Task: estimate the r2SCAN+rVV10 with HSE06 band edges result for Al vacancy in chalcopyrite InAlAs2 (space group I-42d) (remark: further charges may be stable).
Answer: transition level (-2/+1) above Ev 0.81 eV, transition level (-2/+1) below Ec 0.82 eV, triple acceptor level (-3/-2) above Ev 1.17 eV and triple acceptor level (-3/-2) below Ec 0.47 eV

Task: estimate the HSE result for F vacancy in Sr3B6O11F2 (space group P21) (site 2a at 0.34 0.44 0.9) (remark: further charges may be stable).
Answer: donor level (0/+1) above Ev 5.16 eV, donor level (0/+1) below Ec 2.09 eV, acceptor level (-1/0) above Ev 6.16 eV and acceptor level (-1/0) below Ec 1.08 eV

Task: estimate the r2SCAN with HSE06 band edges result for strontium-site lithium (Li_Sr) in antiferrodistortive TiSrO3 (remark: By its imaginary polar vibration the perfect crystal would distort at 0 K, and these numbers are for the undistorted form).
Answer: transition level (-1/+1) above Ev 0.52 eV and transition level (-1/+1) below Ec 2.87 eV

Q: What does r2SCAN with HSE06 band edges give for oxygen-site sulfur (S_O) in xenotime YPO4 (space group No. 141) (remark: further charges may be stable)?
A: The transition level (0/+2) above Ev is 1.53 eV, the transition level (0/+2) below Ec is 6.29 eV, the transition level (-2/0) above Ev is 6.21 eV and the transition level (-2/0) below Ec is 1.61 eV.